## Hf(OMe)4 adsorbed on hydroxylated monoclinic ZrO2(-111), with 4.5 bridging OH per nm², coverage 0.75 per nm², intact
r²SCAN+rVV10 results
remark: a bond of the surface opens
length of the shortest adsorbate-to-surface O-Zr bond: 2.17 angstrom
length of the shortest adsorbate-to-surface Hf-O bond: 2.13 angstrom
shortest hydrogen bond donated by surface O-H groups, H···O distance: 1.80 angstrom
largest Hf-O bond length change upon adsorption: 0.227 angstrom
largest C-O bond length change upon adsorption: 0.027 angstrom